Formula  Symmetry  Case  Method  Remark  Isotropic ³¹P hyperfine coupling a [MHz]  Axial ³¹P hyperfine coupling b (A∥ = a + 2b) [MHz]
zinc-blende GaP  F-43m  S on P's site next to S on P's site, charge +1, spin 1/2, about C2v symmetry, nucleus: P with 4 Ga at 2.36 Å, 5.97 Å from the atom with the most spin, mean of 4 alike  r2SCAN on HSE06 geometries  this charge is never the stable one; the isotropic part lacks core polarization  41.1  2.26